When Fe2Pd(P2O7)2 (P2_1/c) is calculated with r2SCAN+U, the occupation n_3d per Fe atom is 5.6, the mean energy of the filled iron 3d states measured from the valence band edge is -6.61 eV, the occupation n_4d per Pd atom is 8.6, the mean energy of the filled palladium 4d states measured from the valence band edge is -1.23 eV, the occupation n_3p per P atom is 1.1 and the mean energy of the filled phosphorus 3p states measured from the valence band edge is -6.29 eV.

When ZnSnP4O12 (C2/c) is calculated with r²SCAN, the occupation n_3d per Zn atom is 10, the mean energy of the filled zinc 3d states measured from the valence band edge is -4.95 eV, the occupation n_5s per Sn atom is 1.9, the mean energy of the filled tin 5s states measured from the valence band edge is -3.07 eV, the occupation n_5p per Sn atom is 0.8 and the mean energy of the filled tin 5p states measured from the valence band edge is -5.41 eV.